Computed values

| Crystal | Symmetry | System | Method | Remark | Result |
|---|---|---|---|---|---|
| wurtzite-phase GaN (0001) layer between two grounded Ru (0001) contacts | - | 8 cation planes thick, hcp Ru strained to fit the film, abrupt single-domain model | RPBE on r²SCAN+rVV10 geometries | the same calculation in HSE06 missed its lab check; in GaN, electron barriers came out too high and hole barriers too low | electron injection barrier at the electrode from which the polarization points away 0.78 eV; Φn (P pointing toward the interface) 1.31 eV; p-type SBH (polarization away from the interface) 1.22 eV; hole Schottky barrier height with polarization pointing toward the interface 0.68 eV |
| cubic strontium titanate | Pm-3m | Mg(i) defect, Δμi = 0 for all elements, relative to the elemental phases | HSE06 | a lower state may be missing; not checked against measurements | formation energy with the Fermi level at midgap -0.21 eV; q minimizing the formation energy E_f(q) at EF = Eg/2 above the VBM 2 e; defect formation energy at the valence band maximum (q = +2) -3.54 eV |
| Re substituting for Se in free-standing monolayer 2H-WSe2 | - | - | r²SCAN+rVV10 | - | stable defect charge q (EF = midgap) 0.00 e |
| interstitial Cl in amorphous In-Ga-Zn oxide (In:Ga:Zn = 5:1:3) | - | at a site where it rests at charge -1 as a chloride ion, with Cl bonded to In at 2.38 Å, Zn at 2.50 Å, Ga at 2.67 Å, Fermi level at the conduction band minimum, against ½Cl2 | HISS | a learned potential made the glass; not checked against measurements; one site in one model | E^f (q = -1) -1.00 eV |
| clean C54-TiSi2(001) | - | reaction [C6H5N]H* + Hf(NMe2)4 → [C6H5N]Hf(NMe2)3* + HNMe2 (Hf(NMe2)4 = tetrakis(dimethylamido)hafnium) at a full inhibitor layer of aniline (bound by aniline → C6H6N* + H*; 4.5 per nm²), less one molecule per cell,, cell footprint 1.57 nm² | rev-vdW-DF2//r²SCAN+rVV10 | not checked against measurements; the slab has a lower form | activation barrier from the adsorbed state 1.64 eV |
| cubic boron nitride | - | Zr(B) defect | HSE06 | not converged with the cell's size; less sure for a partly filled d or f shell; the host's gap may be too narrow; this method missed its lab check | (+/0) donor level above the valence band 4.69 eV; (+/0) donor level below the conduction band 1.10 eV |
| polar orthorhombic (Pca21) HfO2 with Ta on 12.5% of the cation sites and N on 6.25% of the anion sites | - | stress-free, one quasi-random Hf28Ta4O60N4 cell, lowest unconstrained path found for polarization reversal in 32 formula units | LDA | not checked against measurements | barrier height for polarization switching 59.2 meV per formula unit |
| hexagonal aluminum nitride (AlN) | P6_3mc | nitrogen recoil atom, wurtzite, PKA bonded to 4 Al, 192-atom supercell at 0 K, recoil direction [0.45 -1 0.55 0.56], 32° from the direction to a bonded neighbor, impact parameter 1.0 Å with the Al atom 1.6 Å ahead | r²SCAN molecular dynamics | - | max. PKA displacement (E_PKA = 11.9 eV) 1.17 Å; max. PKA displacement (E_PKA = 17.2 eV) 1.72 Å; max. PKA displacement (E_PKA = 20.6 eV) 2.43 Å; max. PKA displacement (E_PKA = 22.6 eV) 3.96 Å; max. PKA displacement (E_PKA = 24.8 eV) 4.15 Å |
| dissociation of adsorbed Ru(cyclo[CCHCHCHCH])(C2H5)(CO)2 into Ru(C2H5)(CO)2* and cyclo[CCHCHCHCH]* on Ru(0001) | - | - | harmonic transition-state theory on RPBE//rev-vdW-DF2 | - | log₁₀(k_−1/s⁻¹), reverse step, per site with θ = 1 for each reacting adsorbate, T = 300 °C 3.8 |
| Pt ad-cluster of 2 atoms on Mo(110) | - | adsorbed without reacting with the surface | r²SCAN+rVV10 | this method missed its lab check | energy of the heaped or upright form less the flat-lying form 3.78 eV |
| third transition state in the aqueous cleavage of the Si-N bond of Si(NHSiH3)2(OH)-NHSiH3 (a cluster model of silicon nitride) by water (helped by ethylenediamine) | - | 3 further explicit waters, etchant at 1 mol/L, associative path; at this point: H transfer | B3LYP-D4/C-PCM | - | Si-N bond distance (bond to the leaving group) 1.839 Å; imaginary frequency (absolute value) 886 cm⁻¹ |
| non-crystalline In–Ga–Zn oxide with [In]:[Ga]:[Zn] = 4:2:3 | - | O atom (bonded to 2 In and 1 Ga; 3.27 Å from the defect) at interstitial H (charge -1; as H on metal; nearest metals Ga at 1.6 Å, Zn at 2.0 Å, In at 2.7 Å, Zn at 3.0 Å and Zn at 3.3 Å) | r2SCAN | such values missed their lab check; a learned potential made the glass; usually not the lowest form at this charge | C_Q(¹⁷O) 5.31 MHz; electric field gradient asymmetry parameter 0.26 |